DFT results

Within r2SCAN+rVV10, triclinic C7H6N6O2 (space group P-1) is found to have an effective hole mass 5° away from the [01−1] direction of 4.6 mₑ and an effective hole mass 18° away from the [101] direction of 28 mₑ.
Within r2SCAN, monoclinic VK3O3Se (space group P21/m) is found to have a hole effective mass along the b axis of 4.6 mₑ and an effective hole mass 10° away from the [10−1] direction of 31 mₑ.
monoclinic Y4Te2SeS4 (space group C2/m) was studied in r2SCAN+rVV10, where its hole effective mass along the b axis equals 0.48 mₑ, its effective hole mass 2° away from the [101] direction equals 1.2 mₑ and its effective hole mass 2° away from the [10−1] direction equals 1.6 mₑ.
Within r2SCAN, rhombohedral AlYCO (space group R-3m) is found to have an effective hole mass parallel to the ab plane of 0.42 mₑ and a hole effective mass along the c axis of 41 mₑ.